NbHfC2 (space group P4/mmm); PET-OMAD-S (machine-learned potential); single-crystal elastic constant C44 123.4 GPa; Poisson's ratio (Voigt–Reuss–Hill average) 0.239; speed of sound (longitudinal, polycrystalline) 6.639 km s⁻¹; polycrystalline shear wave velocity 3.885 km s⁻¹; Debye temperature ΘD from the average sound velocity 567.1 K
CSi9 (space group R3m); MACE-MPA-0 (machine-learned potential); single-crystal elastic constant C44 41.28 GPa; Poisson's ratio (Voigt–Reuss–Hill average) 0.281; HV (empirical estimate) 6.800 GPa; speed of sound (longitudinal, polycrystalline) 7.897 km s⁻¹; polycrystalline shear wave velocity 4.357 km s⁻¹; Debye temperature ΘD from the average sound velocity 546.2 K
Co4Ag3Al7 (space group P3m1); EAM (force field) (remark: doubtful: it relaxed to a cell whose proportions differ from the given one's by over 8%); single-crystal elastic constant C44 27.69 GPa; Poisson's ratio (Voigt–Reuss–Hill average) 0.339; speed of sound (longitudinal, polycrystalline) 4.992 km s⁻¹; polycrystalline shear wave velocity 2.467 km s⁻¹; Debye temperature ΘD from the average sound velocity 333.4 K
WSiC2 (space group P63mc); MACE-MPA-0 (machine-learned potential); single-crystal elastic constant C44 79.90 GPa
CuPt2Co6Fe5 (space group P4mm); EAM (force field); single-crystal elastic constant C44 124.5 GPa
Y2GaN3 (space group P3m1); MACE-MPA-0 (machine-learned potential); single-crystal elastic constant C44 53.46 GPa; Poisson's ratio (Voigt–Reuss–Hill average) 0.330; speed of sound (longitudinal, polycrystalline) 5.688 km s⁻¹; polycrystalline shear wave velocity 2.868 km s⁻¹; Debye temperature ΘD from the average sound velocity 377.4 K
In3P2As (space group I-4m2); MACE-MPA-0+D3(BJ) (machine-learned potential); single-crystal elastic constant C44 36.39 GPa; Poisson's ratio (Voigt–Reuss–Hill average) 0.332; HV (empirical estimate) 3.903 GPa; speed of sound (longitudinal, polycrystalline) 4.544 km s⁻¹; polycrystalline shear wave velocity 2.280 km s⁻¹; Debye temperature ΘD from the average sound velocity 254.4 K
PdPtCo6 (space group P4/mmm); EAM (force field); single-crystal elastic constant C44 89.86 GPa; Poisson's ratio (Voigt–Reuss–Hill average) 0.360; speed of sound (longitudinal, polycrystalline) 4.828 km s⁻¹; polycrystalline shear wave velocity 2.256 km s⁻¹; Debye temperature ΘD from the average sound velocity 329.8 K
AlAu3 (space group Pm-3m); DFT (PBE); single-crystal elastic constant C44 35.39 GPa; Poisson's ratio (Voigt–Reuss–Hill average) 0.419; speed of sound (longitudinal, polycrystalline) 3.379 km s⁻¹; polycrystalline shear wave velocity 1.261 km s⁻¹; Debye temperature ΘD from the average sound velocity 164.7 K
Ba2TiMnO6 (space group P4/mmm); SevenNet-l3i5 (machine-learned potential) (remark: not the ground state); single-crystal elastic constant C44 100.9 GPa
MgCdZnTe3 (space group P3m1); PET-OMAD-S (machine-learned potential); single-crystal elastic constant C44 12.81 GPa; Poisson's ratio (Voigt–Reuss–Hill average) 0.334; speed of sound (longitudinal, polycrystalline) 3.432 km s⁻¹; polycrystalline shear wave velocity 1.715 km s⁻¹; Debye temperature ΘD from the average sound velocity 180.8 K
Na3N (space group P63/mmc); PET-OMAD-S (machine-learned potential) (remark: doubtful: the cell is unstable against strain in DFT); single-crystal elastic constant C44 14.39 GPa; Poisson's ratio (Voigt–Reuss–Hill average) 0.371
NbZr7C4 (space group R3m); SevenNet-l3i5 (machine-learned potential); single-crystal elastic constant C44 38.27 GPa
InGaAs2 (space group P3m1); r2SCAN meta-GGA; single-crystal elastic constant C44 28.59 GPa; Poisson's ratio (Voigt–Reuss–Hill average) 0.265; HV (empirical estimate) 5.268 GPa; speed of sound (longitudinal, polycrystalline) 4.488 km s⁻¹; polycrystalline shear wave velocity 2.537 km s⁻¹; Debye temperature ΘD from the average sound velocity 285.0 K
Zr2HfN3 (space group I4/mmm); SevenNet-0 (machine-learned potential); single-crystal elastic constant C44 75.15 GPa; Poisson's ratio (Voigt–Reuss–Hill average) 0.334; speed of sound (longitudinal, polycrystalline) 6.581 km s⁻¹; polycrystalline shear wave velocity 3.283 km s⁻¹; Debye temperature ΘD from the average sound velocity 477.7 K
TaWC2 (space group P4/mmm), with the lattice vectors of NbTaC2; MACE-MPA-0 (machine-learned potential); single-crystal elastic constant C44 115.7 GPa; Poisson's ratio (Voigt–Reuss–Hill average) 0.298; speed of sound (longitudinal, polycrystalline) 5.767 km s⁻¹; polycrystalline shear wave velocity 3.094 km s⁻¹; Debye temperature ΘD from the average sound velocity 458.2 K